DFT results

Formula, Space group, Functional, Result
Cu₆ZnGe₂ (copper zinc germanide), "P6̄2m, hexagonal", r²SCAN, shear modulus 36 GPa; Young's modulus 99 GPa
Rb₃Po₄O₁₂, "Im3̄m, cubic", r²SCAN, formation energy -1.04 eV per atom
BaSrGaTaO₆, "F4̄3m, cubic", "PBE0, of the electrons alone, at long wavelengths", birefringence 0.000; refractive index 2.027
Ca4FeV3O12, P-1, r²SCAN+U, magnetic moment 0.00 μB per atom